Calculated properties

α-cristobalite SiO2(101) with 4.9 single silanols per nm², reaction O-H* + GeCl4 + NMe3 → O-GeCl3* + NMe3·HCl (first ligand exchange), 1.63 nm² cell
functional: transition-state theory on HSE06-D3(BJ)//r²SCAN+rVV10 with a ωB97M-V cluster correction
remark: r2SCAN+rVV10 missed its lab check on barriers; the products lie above the transition state
log10 surface reaction rate constant (s⁻¹, from the adsorbed state, 100 °C): 3.9
log10 surface reaction rate constant (s⁻¹, from the adsorbed state, 200 °C): 5.6
log10 surface reaction rate constant (s⁻¹, from the adsorbed state, 300 °C): 6.6
log10 surface reaction rate constant (s⁻¹, from the adsorbed state, 400 °C): 7.4

bare Si0.5Ge0.5(100), with buckled dimers (p(2×2)), etch step (*Ge)(*GeF)(*Si)SiF → (*Ge)(*Si)SiF2 + *Ge (F moving from its neighbour; once the site has reacted with 1 F2), 1.22 nm² cell
functional: transition-state theory on RPBE//r²SCAN+rVV10
remark: r2SCAN+rVV10 missed its lab check on barriers; one random arrangement of the alloy
log10(k/s⁻¹) for barrier crossing at 25 °C: -5.3
log10(k/s⁻¹) for barrier crossing at 250 °C: 2.6
log10(k/s⁻¹) for barrier crossing at 600 °C: 6.7

Ge(111) surface with each topmost Ge atom bonded to one H atom, etch step (*Ge)2GeF2 + HF(g) + HF(g) → (*Ge)GeF3 + *GeH + HF(g) (HF breaking the Ge-Ge back bond, with a second HF as the proton's relay; once the site has reacted with 1 HF), 1.25 nm² cell
functional: transition-state theory on HSE06-D3(BJ)//r²SCAN+rVV10
remark: r2SCAN+rVV10 missed its lab check on barriers; a lower path may exist
log10 of the elementary-step rate constant in s⁻¹ from the adsorbed state at T = 25 °C: -30.7
log10 of the elementary-step rate constant in s⁻¹ from the adsorbed state at T = 250 °C: -12.6
log10 of the elementary-step rate constant in s⁻¹ from the adsorbed state at T = 600 °C: -3.0

GaN (0001) face bearing H$_{2}$O on one in four first-layer Ga atoms and OH on all the others, etch step *Ga + *OH + HCl(g) + H2O(g) → *Ga-Cl + H2O(g) + H2O(g) (HCl turning OH into H2O, with H2O as the proton's relay), 1.05 nm² cell
functional: transition-state theory on r²SCAN+rVV10
remark: not checked against measurements; a barrierless path may exist; the polar slab has an unscreened field; the products lie above the transition state; the saddle may be that of another motion; the surface is metastable, as it has a lower form
log10 of the rate constant (s⁻¹) from an intermediate at 25 °C: 2.2
log10 of the rate constant (s⁻¹) from an intermediate at 250 °C: 6.9
log10 of the rate constant (s⁻¹) from an intermediate at 600 °C: 9.5

β-Si$_{3}$N$_{4}$(0001) with NH$_{2}$ and NH coverages of 6.0 and 6.0 nm⁻², etch step (*N)SnF3 + HCl(g) → *NH + SnClF3(g) (HCl breaking the last Sn-N back bond; once the site has reacted with 2 HF; Sn in place of the reacting Si atom; the site also has a dative bond to *NH; the site also has a dative bond to *NH2), 1.50 nm² cell
functional: transition-state theory on HSE06-D3(BJ)//r²SCAN+rVV10 with a ωB97M-V cluster correction
remark: r2SCAN+rVV10 missed its lab check on barriers; a higher saddle may lie on the way; a proton is already shared or passed in the adsorbed state; the products lie above the transition state; the saddle covers only a later part of the step
log10 of the elementary-step rate constant in s⁻¹ from the adsorbed state at T = 25 °C: -9.3
log10 of the elementary-step rate constant in s⁻¹ from the adsorbed state at T = 250 °C: 0.2
log10 of the elementary-step rate constant in s⁻¹ from the adsorbed state at T = 600 °C: 5.3

adsorbate-free Pt(111), reaction F* + BF2* → BF3 (ligand's removal by a reducing agent's fragment; following BF3 → BF2* + F*; the grafted B is bonded to one Pt of the surface), 1.07 nm² cell
functional: transition-state theory on rev-vdW-DF2//r²SCAN+rVV10
remark: not checked against measurements; its electronic state is in doubt; the saddle may be that of another motion
log10 of the rate constant in s⁻¹ at 100 °C: 9.9
log10 of the rate constant in s⁻¹ at 200 °C: 10.5
log10 of the rate constant in s⁻¹ at 300 °C: 10.8
log10 of the rate constant in s⁻¹ at 400 °C: 11.0

uncovered TiN(100) surface, reaction W(NtBu)2(NMe2)2 → W(NtBu)2(NMe2)* + NMe2* (dissociative adsorption), 1.16 nm² cell
functional: transition-state theory on rev-vdW-DF2//r²SCAN+rVV10
remark: r2SCAN+rVV10 missed its lab check on barriers; a lower path may exist; crowded by its periodic images
log10 k$_{ads}$→TS (k in s⁻¹) at 100 °C: 0.7
log10 k$_{ads}$→TS (k in s⁻¹) at 200 °C: 3.5
log10 k$_{ads}$→TS (k in s⁻¹) at 300 °C: 5.3
log10 k$_{ads}$→TS (k in s⁻¹) at 400 °C: 6.6

anatase TiO$_{2}$(001) ALD starting surface with 4.7 terminal hydroxyls (OH) per nm², reaction O-Ti(NMe2)3* → O-Ti(NMe2)(NMeCH2)* + HNMe2 (hydrogen transfer between ligands; following O-H* + Ti(NMe2)4 → O-Ti(NMe2)3* + HNMe2; the grafted Ti is bonded to one O of the surface), 1.28 nm² cell
functional: transition-state theory on r²SCAN+rVV10
remark: not checked against measurements; the products lie above the transition state; the starting surface has a lower form
log10 of the rate constant in s⁻¹ at 100 °C: -8.2
log10 of the rate constant in s⁻¹ at 200 °C: -3.8
log10 of the rate constant in s⁻¹ at 300 °C: -1.0
log10 of the rate constant in s⁻¹ at 400 °C: 1.0

GaAs(100) 2×2 reconstruction with one H per surface As dimer, etch step *Ga + *AsH + HF(g) + H2O(g) → *Ga-F + *AsH-H + H2O(g) (HF splitting its H-F bond over Ga and AsH, with H2O as the proton's relay), 1.28 nm² cell
functional: transition-state theory on rev-vdW-DF2//r²SCAN+rVV10
remark: not checked against measurements
log10 k$_{ads}$→TS (s⁻¹) at 25 °C, adsorbed state as reactant: -3.2
log10 k$_{ads}$→TS (s⁻¹) at 250 °C, adsorbed state as reactant: 3.0
log10 k$_{ads}$→TS (s⁻¹) at 600 °C, adsorbed state as reactant: 6.2

Si(100)-(2×1):H (one H per dimer atom), reaction Si-H* + PO(OMe)3 → Si-PO(OMe)2* + MeOH (ligand exchange on a hydrogen-ended surface), 1.18 nm² cell
functional: transition-state theory on r²SCAN+rVV10
remark: not checked against measurements
log10 surface reaction rate constant (s⁻¹, from the adsorbed state, 100 °C): -24.7
log10 surface reaction rate constant (s⁻¹, from the adsorbed state, 200 °C): -16.8
log10 surface reaction rate constant (s⁻¹, from the adsorbed state, 300 °C): -11.6
log10 surface reaction rate constant (s⁻¹, from the adsorbed state, 400 °C): -8.0

hydroxylated alpha-Al$_{2}$O$_{3}$ (0001) surface with 15.3 bridging OH groups per square nanometre, reaction O-H* + O-AlCl2* → (O)2AlCl* + HCl (later ligand exchange; following O-H* + AlCl3 → O-AlCl2* + HCl; the grafted Al is bonded to one O and two OH of the surface), 1.37 nm² cell
functional: transition-state theory on ωB97M-V//r²SCAN+rVV10
remark: r2SCAN+rVV10 missed its lab check on barriers; the products lie above the transition state
log10 of the rate constant in s⁻¹ at 100 °C: 5.6
log10 of the rate constant in s⁻¹ at 200 °C: 7.0
log10 of the rate constant in s⁻¹ at 300 °C: 8.0
log10 of the rate constant in s⁻¹ at 400 °C: 8.7

hydroxylated (010) surface of β-Ga$_{2}$O$_{3}$ with terminal and bridging OH densities of 5.8 and 5.8 nm⁻², respectively, reaction O-H* + WF6 → O-WF5* + HF (first ligand exchange), 1.37 nm² cell
functional: transition-state theory on r²SCAN+rVV10
remark: this method missed its lab check on barriers; a higher saddle may lie on the way; a lower path may exist; a more strongly bound state lies off this path
log10 k$_{ads}$→TS (k in s⁻¹) at 100 °C: 5.5
log10 k$_{ads}$→TS (k in s⁻¹) at 200 °C: 7.0
log10 k$_{ads}$→TS (k in s⁻¹) at 300 °C: 7.9
log10 k$_{ads}$→TS (k in s⁻¹) at 400 °C: 8.6

(110) facet of ZnF$_{2}$, ligand transfer F* + Zn(CH3)2 → CH3* + ZnF(CH3), which hands CH3 to a top Zn atom (originally bonded to 5 F), 1.65 nm² cell
functional: transition-state theory on r²SCAN+rVV10
remark: this method missed its lab check on barriers; the products lie above the transition state
log10 k$_{ads}$→TS (s⁻¹) at 150 °C, adsorbed state as reactant: 10.6
log10 k$_{ads}$→TS (s⁻¹) at 250 °C, adsorbed state as reactant: 10.9
log10 k$_{ads}$→TS (s⁻¹) at 350 °C, adsorbed state as reactant: 11.0

non-crystalline InGaZnO$_{4}$ bearing 6.9 surface OH groups per nm², reaction O-H* + ZrCp(NMe2)3 → O-Zr(C5H5)(NMe2)2* + HNMe2 (first ligand exchange), 1.16 nm² cell
functional: transition-state theory on HSE06-D3(BJ)//r²SCAN+rVV10
remark: r2SCAN+rVV10 missed its lab check on barriers; a barrierless path may exist; a higher saddle may lie on the way; one patch of a glass that a learned potential made
log10 surface reaction rate constant (s⁻¹, from the adsorbed state, 100 °C): -2.5
log10 surface reaction rate constant (s⁻¹, from the adsorbed state, 200 °C): 0.7
log10 surface reaction rate constant (s⁻¹, from the adsorbed state, 300 °C): 2.8
log10 surface reaction rate constant (s⁻¹, from the adsorbed state, 400 °C): 4.3

adsorbate-free Al(111), reaction AlMe2(OiPr) → AlMe(OiPr)* + Me* (dissociative adsorption), 1.10 nm² cell
functional: transition-state theory on rev-vdW-DF2//r²SCAN+rVV10
remark: r2SCAN+rVV10 missed its lab check on barriers
log10 k$_{ads}$→TS (k in s⁻¹) at 100 °C: 5.1
log10 k$_{ads}$→TS (k in s⁻¹) at 200 °C: 6.7
log10 k$_{ads}$→TS (k in s⁻¹) at 300 °C: 7.8
log10 k$_{ads}$→TS (k in s⁻¹) at 400 °C: 8.5